Task: estimate the PBE+D3(BJ) result for ordered Cd0.5Zn0.5O [P-4m2] (remark: doubtful: it includes the strain energy of another functional's geometry).
Answer: ΔHf -1.2 eV/atom

Task: estimate the PET-MAD-S 1.6 (machine-learned potential) result for CdSb2 [Pna21].
Answer: ΔHf -0.1 eV/atom

Q: What does r²SCAN give for NbWMoSi6 [Fmm2] (remark: doubtful: it includes the strain energy of another functional's geometry)?
A: The ΔHf is -0.4 eV/atom.

Task: estimate the MACE-MPA-0 (machine-learned potential) result for anti-Ruddlesden–Popper Ba4As2O.
Answer: ΔHf -1.5 eV/atom